First-principles data

According to r²SCAN-D4//ωB97X-D3(BJ), gaseous Ru(OOH)Cl3 has an E(triplet) − E(singlet) of 4.4 kJ/mol.
According to PBE0-D3(BJ)//ωB97X-D3(BJ), gaseous IrO(hfac)(CO)2 (hfac: hexafluoroacetylacetonate) has an E(triplet) − E(singlet) of 36.5 kJ/mol.
At the PW6B95-D3(BJ)//ωB97X-D3(BJ) level, gaseous RhCl3(CO) shows an E(triplet) − E(singlet) of 18.9 kJ/mol.
According to r²SCAN-D4//ωB97X-D3(BJ), gaseous Ni(SiHCl2)(acac) (acac: acetylacetonate) (remark: a ground state's spin is unsure) has an E(triplet) − E(singlet) of 22.0 kJ/mol.